DFT results

Within optPBE-vdW, the (11-20) surface of trigonal PdAu3Sn6 [P3m1, No. 156] (t_film = 9.0 Å) (remark: doubtful) is found to have a DOS near EF (about ±0.2 eV) of 0.364 states/eV per atom. Within HSE06, cubic ScRhCoIn [F-43m, No. 216] is found to have a DOS near EF (about ±0.2 eV) of 0.142 states/eV per atom. The (111) surface of Ni6Zn2N [Fm-3m] (16.6 Å film) was studied in PBEsol, where its DOS near EF (about ±0.2 eV) equals 0.521 states/eV per atom. Within r2SCAN, the (110) surface of HfCu4Zn4 [I4/mmm] (11.9 Å film) is found to have a DOS near EF (about ±0.2 eV) of 0.430 states/eV per atom. Ta4In [C2/m] was studied in r2SCAN, where its DOS near EF (about ±0.2 eV) equals 0.855 states/eV per atom. Within rev-vdW-DF2, rhombohedral GeBiGaTe4 [R3m, No. 160] is found to have a DOS near EF (about ±0.2 eV) of 0.298 states/eV per atom. The (001) surface of orthorhombic CaNiGa2 [Cmcm, No. 63] (t_film = 6.9 Å) was studied in HSE06 (remark: doubtful), where its DOS near EF (about ±0.2 eV) equals 0.349 states/eV per atom. Within r2SCAN+SOC, Y5Bi4S [I4/m] is found to have a DOS near EF (about ±0.2 eV) of 0.255 states/eV per atom. The (001) surface of orthorhombic Ta6Cr5Mn [Immm, No. 71] (t_film = 6.5 Å) was studied in HSE06, where its DOS near EF (about ±0.2 eV) equals 0.603 states/eV per atom and its maximum site-projected spin moment equals 3.043 μ_B. tetragonal Mg3Pd2In [P4/mmm, No. 123] was studied in vdW-DF3-opt1, where its DOS near EF (about ±0.2 eV) equals 0.336 states/eV per atom. Rb2NaNiF6 [Fm-3m] was studied in r2SCAN+rVV10 (remark: doubtful: the run may have ended in a false, metastable or unconverged electronic or spin state), where its DOS near EF (about ±0.2 eV) equals 0.896 states/eV per atom, its DOS spin polarization near EF equals -76.70 % and its maximum site-projected spin moment equals 2.183 μ_B. A film, in (110) orientation, of Y3Au2Zn (approximately 13 Å thick) was studied in LDA, where its DOS near EF (about ±0.2 eV) equals 0.812 states/eV per atom. Within r2SCAN+rVV10, the (100) surface of tetragonal Sc4RuCo [I422, No. 97] (t_film = 12.5 Å) is found to have a DOS near EF (about ±0.2 eV) of 0.743 states/eV per atom. Within HISS, tetragonal TiV [P4/nmm, No. 129] is found to have a DOS near EF (about ±0.2 eV) of 1.001 states/eV per atom and an average Fermi velocity of 3.475 10⁵ m/s. Within r2SCAN+SOC, HfTa3Si2 [Fmm2] is found to have a DOS near EF (about ±0.2 eV) of 0.525 states/eV per atom. Within WC, the (110) surface of orthorhombic Pt3Au [Pmmm, No. 47] (t_film = 9.1 Å) is found to have a DOS near EF (about ±0.2 eV) of 1.516 states/eV per atom.